[rev-vdW-DF2] solid LiMg(hmds)3, molecular crystal, SG P-1, 2 f.u./primitive cell: average length of the Mg–N bonds = 2.078 Å, average length of the Li–N bonds = 2.008 Å, mean bridged Li-Mg distance = 2.645 Å, min. intermol. H-H dist. = 2.07 Å, shortest non-bonded C...H distance between molecules = 2.86 Å, min. intermol. C-C dist. = 3.57 Å